{"formula": "C12H13N3O3", "sg": "P-1", "xc": "r²SCAN+rVV10", "calculated least direct gap [eV]": 1.77}
{"formula": "K2NiWO2(PO4)2", "sg": "P41212", "xc": "hybrid DFT (HSE06)", "calculated least direct gap [eV]": 4.41, "calculated band gap with spin-orbit coupling [eV]": 4.28}